First-principles data

tetragonal ThFeSi in P4/nmm / r2SCAN meta-GGA / enthalpy of formation: -0.51 eV/atom
triclinic Pb2AlBr7 in P1 / r2SCAN meta-GGA / average volume per atom: 37.4 Å3/atom
monoclinic K2BiGaF6 in P2/m / HSE06 hybrid DFT / calculated energy gap: 0.66 eV
rock-salt MgSe in Fm-3m / HSEsol / average volume per atom: 20.1 Å3/atom
trigonal NaNiGaF6 in P-31c / r2SCAN+U / enthalpy of formation: -2.77 eV/atom
Hf2V3Ru in P63/mmc / r2SCAN meta-GGA / enthalpy of formation: -0.32 eV/atom
monoclinic AsSeI in P2_1/c / HSE06 hybrid DFT / calculated smallest direct band-gap energy Eg,dir: 2.21 eV
rhombohedral LiNi3Fe2O8 in R-3m / r2SCAN meta-GGA / net spin moment: 0.00 μ_B/atom
CsRb4Cl5 in C2/m / r2SCAN+rVV10 / average volume per atom: 40.1 Å3/atom
triclinic K2V4O9 in P-1 / r2SCAN+U / net spin moment: 0.00 μ_B/atom
rhombohedral NaMg4Sb3 in R-3m, NM calculation / r2SCAN+rVV10 / G: 22 GPa / E: 54 GPa
trigonal GdAl3Ge in P3m1 / r2SCAN meta-GGA / calculated energy gap: 0.00 eV
hexagonal LuF3 in P6_3/m / r2SCAN meta-GGA / enthalpy of formation: -4.38 eV/atom; vs measured: LuF3 (Pnma): formation enthalpy = -1680 kJ/mol
orthorhombic ThRhSn in Pnma / r2SCAN meta-GGA / enthalpy of formation: -0.88 eV/atom
rhombohedral Cs7Pb2Bi3Sb6 in R3m / r2SCAN+rVV10 / average volume per atom: 39.9 Å3/atom
orthorhombic CaCdZn in Imm2 / r2SCAN meta-GGA / average volume per atom: 23.4 Å3/atom
hexagonal CsLiWO4 in P6_3 / DFT (PBE) / average volume per atom: 20.5 Å3/atom
monoclinic Gd4B3C4 in P2/m / r2SCAN meta-GGA / calculated energy gap: 0.00 eV
Ba2CaUO6 in Fm-3m / r2SCAN+U / average volume per atom: 16.5 Å3/atom
tetragonal KNaMnI4 in I-4 / r2SCAN meta-GGA / calculated energy gap: 3.20 eV
tetragonal LiSiBO4 in I-4, start: r²SCAN / GW (G₀W₀@r2SCAN) / calculated energy gap: 10.34 eV
monoclinic VO2 in P2_1/c / r2SCAN+U / site magnetic moment (max.): 0.80 Bohr magnetons / μ0M: 0.35 T / energy gain of the FM state over the most stable alternative spin configuration: 14.1 meV per magnetic atom
hexagonal Mo4B2C3 in P6_3/mmc / r2SCAN meta-GGA / average volume per atom: 10.1 Å3/atom
tetragonal Ba4AgBiTe2 in I4/mmm / r2SCAN+rVV10 / net spin moment: 0.00 μ_B/atom